DFT results

clean (0001) surface of cobalt, surface Co atom (bonded to 9 Co, and to 2 C and Mo of the adsorbate; 0.1 Å above the adsorbate-free surface's top heavy atom) beside reacted Mo(CO)6 (split into C5MoO5 (on Co) and CO (on Co)), adsorption density 1.19 nm⁻² by RPBE ΔSCF on r2SCAN+rVV10 geometries (remark: its lab check passed, but had no case like this; other products may be lower; about the mean of a spin-split line) -> Co 2p3/2 relative binding energy (substrate line set to zero) -0.07 eV
CoSi2(111) (bare, Si-Co-Si termination), surface Co atom (bonded to 7 Si, and to Cl of the adsorbate; 0.5 Å below the adsorbate-free surface's top heavy atom) beside reacted SiHCl3 (split into Cl2Si (on Co and Si), H (on Si) and Cl (on Co and Si)), adsorption density 0.91 nm⁻² by r2SCAN ΔSCF on r2SCAN+rVV10 geometries (remark: its lab check passed, but had no case like this; other products may be lower) -> Co 2p3/2 relative binding energy (substrate line set to zero) -0.29 eV, Co 2p3/2 initial-state shift vs. the substrate line -0.11 eV, final-state term of ΔEB(Co 2p3/2) relative to the substrate peak -0.18 eV